Simulation summary

Formula  System  Theory  Remark  Stable charge with the Fermi level at the VBM of Si0.75Ge0.25 [e]  Stable charge with the Fermi level at the CBM of Si0.75Ge0.25 [e]
Au on Si's site with added H near the interface of SiO2 on Si0.75Ge0.25(001) strained to Si  in the Si0.75Ge0.25, 3.6 Å away from interface 1  HSE06  one site in one model; shallow levels aren't counted  0.00  -2